Computed values

r²SCAN + Boltzmann transport with a constant mean free path predicts that RhPb2 (#140) (r2SCAN structure) (remark: not checked against measurements) has a transverse orbital magnetoresistance Δρ/ρ (averaged over three axes, with field times mean free path at 100 T nm) of 2.9 %, a transverse orbital magnetoresistance Δρ/ρ (averaged over three axes, with field times mean free path at 1000 T nm) of 68 %, a longitudinal orbital magnetoresistance Δρ/ρ (averaged over three axes, with field times mean free path at 100 T nm) of 1.5 % and a longitudinal orbital magnetoresistance Δρ/ρ (averaged over three axes, with field times mean free path at 1000 T nm) of 26 %.
r²SCAN+SOC + Boltzmann transport with a constant mean free path predicts that FeB-type YNi (r2SCAN structure, axes b < c < a) (remark: not checked against measurements) has a transverse orbital magnetoresistance Δρ/ρ (averaged over three axes, with field times mean free path at 100 T nm) of 2.4 %, a transverse orbital magnetoresistance Δρ/ρ (averaged over three axes, with field times mean free path at 1000 T nm) of 52 %, a longitudinal orbital magnetoresistance Δρ/ρ (averaged over three axes, with field times mean free path at 100 T nm) of 0.70 % and a longitudinal orbital magnetoresistance Δρ/ρ (averaged over three axes, with field times mean free path at 1000 T nm) of 14 %.
LAK + Boltzmann transport with a constant mean free path gives LuPdAl (#189) (r2SCAN structure) (remark: not checked against measurements) a transverse orbital magnetoresistance Δρ/ρ (averaged over three axes, with field times mean free path at 100 T nm) of 2.5 %, a transverse orbital magnetoresistance Δρ/ρ (averaged over three axes, with field times mean free path at 1000 T nm) of 58 %, a longitudinal orbital magnetoresistance Δρ/ρ (averaged over three axes, with field times mean free path at 100 T nm) of 1.3 % and a longitudinal orbital magnetoresistance Δρ/ρ (averaged over three axes, with field times mean free path at 1000 T nm) of 26 %.
r²SCAN+SOC + Boltzmann transport with a constant mean free path gives Zr2Ir (I4/mcm) (r2SCAN structure) (remark: not checked against measurements; the lattice has imaginary phonons at 295 K in one or more functionals) a transverse orbital magnetoresistance Δρ/ρ (averaged over three axes, with field times mean free path at 100 T nm) of 1.7 %, a transverse orbital magnetoresistance Δρ/ρ (averaged over three axes, with field times mean free path at 1000 T nm) of 46 %, a longitudinal orbital magnetoresistance Δρ/ρ (averaged over three axes, with field times mean free path at 100 T nm) of 0.78 % and a longitudinal orbital magnetoresistance Δρ/ρ (averaged over three axes, with field times mean free path at 1000 T nm) of 16 %.